Computed values

HSE predicts that PbBe15Ge16P32 [P-4, #81] has a cell volume per atom of 17.8 Å³ per atom.